Computed values

Q: What does DFT-r2SCAN give for Mn2Ga2S5 (P-3m1)?
A: The maximum local magnetic moment is 4.27 Bohr magnetons, the saturation magnetic polarisation J$_{s}$ is 0.00 T and the E(lowest non-FM order) − E(FM) is -57 meV per magnetic atom.

Q: What does r2SCAN+rVV10 give for cubic Ti-Ta-W compound TiTa$_{2}$W (Fm$\bar{3}$m) (remark: the magnetic order is undecided)?
A: The maximum local magnetic moment is 0.65 Bohr magnetons, the saturation magnetic polarisation J$_{s}$ is 0.00 T, the abs((N_↑ − N_↓)/(N_↑ + N_↓)) at E$_{F}$ is 0.0 % and the E(lowest non-FM order) − E(FM) is -2.6 meV per magnetic atom.

Q: What does DFT-r2SCAN give for SrNiSb (P63/mmc)?
A: The maximum local magnetic moment is 0.23 Bohr magnetons, the saturation magnetic polarisation J$_{s}$ is 0.04 T, the abs((N_↑ − N_↓)/(N_↑ + N_↓)) at E$_{F}$ is 58 % and the E(lowest non-FM order) − E(FM) is 7.5 meV per magnetic atom.

Q: What does DFT-r2SCAN give for tetragonal Zr$_{4}$NiSi (zirconium nickel silicide) (P4/mcc)?
A: The maximum local magnetic moment is 0.08 Bohr magnetons, the saturation magnetic polarisation J$_{s}$ is 0.07 T and the abs((N_↑ − N_↓)/(N_↑ + N_↓)) at E$_{F}$ is 2 %.

Task: estimate the DFT-r2SCAN result for cubic Li-Pd compound LiPd$_{7}$ (Fm$\bar{3}$m).
Answer: maximum local magnetic moment 0.37 Bohr magnetons, saturation magnetic polarisation J$_{s}$ 0.24 T, abs((N_↑ − N_↓)/(N_↑ + N_↓)) at E$_{F}$ 41 % and E(lowest non-FM order) − E(FM) 6 meV per magnetic atom

Q: What does DFT-r2SCAN give for monoclinic La$_{2}$NiFeO$_{6}$ (lanthanum nickel iron oxide) (C2/m)?
A: The maximum local magnetic moment is 3.59 Bohr magnetons, the saturation magnetic polarisation J$_{s}$ is 0.00 T and the E(lowest non-FM order) − E(FM) is -13 meV per magnetic atom.

Task: estimate the DFT-r2SCAN result for rhombohedral Zr-Ti-Nb compound ZrTiNb$_{6}$ (R$\bar{3}$m) (remark: the magnetic order is undecided).
Answer: maximum local magnetic moment 0.70 Bohr magnetons, saturation magnetic polarisation J$_{s}$ 0.11 T, abs((N_↑ − N_↓)/(N_↑ + N_↓)) at E$_{F}$ 9 % and E(lowest non-FM order) − E(FM) 0.0 meV per magnetic atom

Q: What does DFT-r2SCAN give for cubic RaNbO$_{3}$ (radium niobium oxide) (Pm$\bar{3}$m) (remark: the magnetic order is undecided)?
A: The maximum local magnetic moment is 0.07 Bohr magnetons, the saturation magnetic polarisation J$_{s}$ is 0.02 T, the abs((N_↑ − N_↓)/(N_↑ + N_↓)) at E$_{F}$ is 3 % and the E(lowest non-FM order) − E(FM) is 1 meV per magnetic atom.

Task: estimate the DFT-r2SCAN result for rhombohedral TaSeS (R3m) (remark: the magnetic order is undecided).
Answer: maximum local magnetic moment 0.27 Bohr magnetons, saturation magnetic polarisation J$_{s}$ 0.05 T, abs((N_↑ − N_↓)/(N_↑ + N_↓)) at E$_{F}$ 30 % and E(lowest non-FM order) − E(FM) 0.0 meV per magnetic atom

Q: What does DFT-r2SCAN give for tetragonal Sc-V-Ga compound ScV$_{2}$Ga$_{4}$ (I4/mmm)?
A: The maximum local magnetic moment is 1.57 Bohr magnetons, the saturation magnetic polarisation J$_{s}$ is 0.00 T, the abs((N_↑ − N_↓)/(N_↑ + N_↓)) at E$_{F}$ is 0.0 % and the E(lowest non-FM order) − E(FM) is -115 meV per magnetic atom.

Q: What does DFT-HSE06 give for Cs2CuMoCl6 (Fm-3m)?
A: The maximum local magnetic moment is 2.11 Bohr magnetons, the saturation magnetic polarisation J$_{s}$ is 0.00 T and the E(lowest non-FM order) − E(FM) is -3 meV per magnetic atom.

Task: estimate the r2SCAN+U result for rhombohedral yttrium nickelate (R$\bar{3}$).
Answer: maximum local magnetic moment 1.47 Bohr magnetons, saturation magnetic polarisation J$_{s}$ 0.22 T and E(lowest non-FM order) − E(FM) 27 meV per magnetic atom
When YNiO3 (monoclinic perovskite, P21/c) is measured, the ordered moment is 0.7 μB (for Ni, Ni4+ site of charge-disproportionated structure).

Task: estimate the DFT-r2SCAN result for monoclinic Y-Re-Os-Al compound Y$_{2}$ReOs$_{2}$Al (C2/m) (remark: the magnetic order is undecided).
Answer: maximum local magnetic moment 0.29 Bohr magnetons, saturation magnetic polarisation J$_{s}$ 0.06 T, abs((N_↑ − N_↓)/(N_↑ + N_↓)) at E$_{F}$ 5 % and E(lowest non-FM order) − E(FM) 2 meV per magnetic atom

Q: What does DFT-r2SCAN give for Sr3Hg3Pb2Bi (P3m1)?
A: The maximum local magnetic moment is 0.05 Bohr magnetons, the saturation magnetic polarisation J$_{s}$ is 0.02 T, the abs((N_↑ − N_↓)/(N_↑ + N_↓)) at E$_{F}$ is 1 % and the E(lowest non-FM order) − E(FM) is 7 meV per magnetic atom.

Q: What does DFT-r2SCAN give for orthorhombic AgPb$_{2}$HgO$_{6}$ (silver lead mercury oxide) (Cmmm)?
A: The maximum local magnetic moment is 0.21 Bohr magnetons, the saturation magnetic polarisation J$_{s}$ is 0.00 T, the abs((N_↑ − N_↓)/(N_↑ + N_↓)) at E$_{F}$ is 0.0 % and the E(lowest non-FM order) − E(FM) is -4.7 meV per magnetic atom.

Task: estimate the r2SCAN+U result for Cs2MgMnCl6 (Fm-3m).
Answer: maximum local magnetic moment 4.53 Bohr magnetons, saturation magnetic polarisation J$_{s}$ 0.00 T and E(lowest non-FM order) − E(FM) -2 meV per magnetic atom

Q: What does DFT-r2SCAN give for tetragonal Mg-Ru-Al compound Mg$_{2}$Ru$_{2}$Al (I4/mmm) (remark: the magnetic order is undecided)?
A: The maximum local magnetic moment is 0.65 Bohr magnetons, the saturation magnetic polarisation J$_{s}$ is 0.00 T, the abs((N_↑ − N_↓)/(N_↑ + N_↓)) at E$_{F}$ is 0.0 % and the E(lowest non-FM order) − E(FM) is -2 meV per magnetic atom.

Q: What does r2SCAN+rVV10 give for cubic PaTe (protactinium telluride) (Pm$\bar{3}$m) (remark: the magnetic order is undecided)?
A: The maximum local magnetic moment is 1.26 Bohr magnetons, the saturation magnetic polarisation J$_{s}$ is 0.34 T, the abs((N_↑ − N_↓)/(N_↑ + N_↓)) at E$_{F}$ is 8 % and the E(lowest non-FM order) − E(FM) is 2 meV per magnetic atom.

Task: estimate the r2SCAN+U result for MgCrF6 (R-3).
Answer: maximum local magnetic moment 1.64 Bohr magnetons, saturation magnetic polarisation J$_{s}$ 0.24 T and E(lowest non-FM order) − E(FM) 1 meV per magnetic atom

Q: What does DFT-r2SCAN give for tetragonal Ba$_{4}$AgPbP (barium silver lead phosphide) (P4/mmm)?
A: The maximum local magnetic moment is 0.04 Bohr magnetons, the saturation magnetic polarisation J$_{s}$ is 0.01 T and the abs((N_↑ − N_↓)/(N_↑ + N_↓)) at E$_{F}$ is 29 %.

Task: estimate the r2SCAN+rVV10 result for tetragonal Gd$_{2}$SnS$_{4}$ (gadolinium tin sulfide) (I$\bar{4}$2d).
Answer: maximum local magnetic moment 6.98 Bohr magnetons, saturation magnetic polarisation J$_{s}$ 0.00 T and E(lowest non-FM order) − E(FM) -3 meV per magnetic atom

Q: What does r2SCAN+rVV10 give for tetragonal Ba$_{3}$Mn$_{2}$Cd$_{4}$Sb$_{6}$ (barium manganese cadmium antimonide) (I4/mmm)?
A: The maximum local magnetic moment is 4.16 Bohr magnetons, the saturation magnetic polarisation J$_{s}$ is 0.00 T and the E(lowest non-FM order) − E(FM) is -288 meV per magnetic atom.

Task: estimate the DFT-r2SCAN result for tetragonal Lu-Rh-Ir compound Lu$_{2}$RhIr (P4/mmm) (remark: the magnetic order is undecided).
Answer: maximum local magnetic moment 0.13 Bohr magnetons, saturation magnetic polarisation J$_{s}$ 0.01 T, abs((N_↑ − N_↓)/(N_↑ + N_↓)) at E$_{F}$ 19 % and E(lowest non-FM order) − E(FM) 0.0 meV per magnetic atom

Q: What does DFT-r2SCAN give for tetragonal BaNbN$_{2}$ (barium niobium nitride) (P4/nmm) (remark: the magnetic order is undecided)?
A: The maximum local magnetic moment is 0.07 Bohr magnetons, the saturation magnetic polarisation J$_{s}$ is 0.06 T and the abs((N_↑ − N_↓)/(N_↑ + N_↓)) at E$_{F}$ is 19 %.

Task: estimate the DFT-r2SCAN result for hexagonal Li-Rh-Cu compound Li$_{2}$RhCu (P$\bar{6}$m2) (remark: the magnetic order is undecided).
Answer: maximum local magnetic moment 0.22 Bohr magnetons, saturation magnetic polarisation J$_{s}$ 0.04 T, abs((N_↑ − N_↓)/(N_↑ + N_↓)) at E$_{F}$ 12 % and E(lowest non-FM order) − E(FM) 0.0 meV per magnetic atom

Q: What does r2SCAN+U+rVV10 give for trigonal vanadium dibromide (P$\bar{3}$m1)?
A: The maximum local magnetic moment is 2.57 Bohr magnetons, the saturation magnetic polarisation J$_{s}$ is 0.00 T and the E(lowest non-FM order) − E(FM) is -19 meV per magnetic atom.

Q: What does r2SCAN+rVV10 give for CaTi2O4 (C2/m)?
A: The maximum local magnetic moment is 0.56 Bohr magnetons, the saturation magnetic polarisation J$_{s}$ is 0.00 T, the abs((N_↑ − N_↓)/(N_↑ + N_↓)) at E$_{F}$ is 0.0 % and the E(lowest non-FM order) − E(FM) is -9 meV per magnetic atom.

Q: What does r2SCAN+D4 give for orthorhombic Y-Rh compound Y$_{3}$Rh (Pnma)?
A: The maximum local magnetic moment is 0.05 Bohr magnetons, the saturation magnetic polarisation J$_{s}$ is 0.06 T, the abs((N_↑ − N_↓)/(N_↑ + N_↓)) at E$_{F}$ is 6 % and the E(lowest non-FM order) − E(FM) is 7 meV per magnetic atom.

Q: What does DFT-r2SCAN give for cubic La-Pb compound La$_{3}$Pb (Pm$\bar{3}$m)?
A: The maximum local magnetic moment is 0.24 Bohr magnetons, the saturation magnetic polarisation J$_{s}$ is 0.10 T, the abs((N_↑ − N_↓)/(N_↑ + N_↓)) at E$_{F}$ is 15 % and the E(lowest non-FM order) − E(FM) is 3 meV per magnetic atom.

Task: estimate the r2SCAN+rVV10 result for hexagonal ThCuSi (thorium copper silicide) (P6$_{3}$/mmc).
Answer: maximum local magnetic moment 0.14 Bohr magnetons, saturation magnetic polarisation J$_{s}$ 0.09 T, abs((N_↑ − N_↓)/(N_↑ + N_↓)) at E$_{F}$ 52 % and E(lowest non-FM order) − E(FM) 10 meV per magnetic atom

Task: estimate the DFT-PBE result for tetragonal Hf-V-Ru compound HfVRu$_{2}$ (P4/mmm).
Answer: maximum local magnetic moment 0.43 Bohr magnetons, saturation magnetic polarisation J$_{s}$ 0.10 T, abs((N_↑ − N_↓)/(N_↑ + N_↓)) at E$_{F}$ 56 % and E(lowest non-FM order) − E(FM) 5 meV per magnetic atom

Q: What does r2SCAN+rVV10 give for LaFeBeB (Pc)?
A: The maximum local magnetic moment is 2.12 Bohr magnetons, the saturation magnetic polarisation J$_{s}$ is 0.00 T, the abs((N_↑ − N_↓)/(N_↑ + N_↓)) at E$_{F}$ is 0.0 % and the E(lowest non-FM order) − E(FM) is -114 meV per magnetic atom.